Calculated properties

Q: What does r2SCAN on r2SCAN+rVV10 geometries give for an unsupported 6-cation-layer ZrO$_{2}$ (001) slab cleaved from the tetragonal P42/nmc phase (indices for (a, b, c) = (3.6, 3.6, 5.2) Å, 1 HF(ads) per 26 Å² on each side) (remark: not checked against measurements; the film left that phase as it relaxed, and what it became depends on the search)?
A: The excess energy per surface area (mean of both faces, relative to the crystal and free HF at 0 K) is -0.057 J/m², the energy relative to the bulk monoclinic (P21/c) phase and free HF at 0 K is 64.4 meV per cation and the energy change from the bare film (per HF taken up, negative if favorable) is -2.326 eV.

Task: estimate the r2SCAN on r2SCAN+rVV10 geometries result for a freestanding (011)-oriented Hf$_{0.5}$Zr$_{0.5}$O$_{2}$ thin film 8 cation layers thick, cut from the ferroelectric orthorhombic Pca2_1 phase (spontaneous polarization along c, Hf/Zr/Hf/Zr plane sequence, top and bottom surfaces each with 4 H$_{2}$O added per 37 Å²) (remark: not checked against measurements; includes the effect of the field from its faces' net charge).
Answer: excess energy per surface area (mean of both faces, relative to the crystal and free H2O at 0 K) -0.328 J/m² and energy relative to the bulk monoclinic (P21/c) phase and free H2O at 0 K -41.3 meV per cation

Task: estimate the r2SCAN on r2SCAN+rVV10 geometries result for a freestanding (101)-oriented HfO$_{2}$ thin film 8 cation layers thick, cut from the ferroelectric orthorhombic Pca2_1 phase (polar c axis, coverage of 3 HF per 36 Å² on each face) (remark: not checked against measurements; includes the effect of the field from its faces' net charge; it may have no barrier to the lower form; only metastable).
Answer: excess energy per surface area (mean of both faces, relative to the crystal and free HF at 0 K) -0.541 J/m², energy relative to the bulk monoclinic (P21/c) phase and free HF at 0 K -91.9 meV per cation and energy change from the bare film (per HF taken up, negative if favorable) -1.998 eV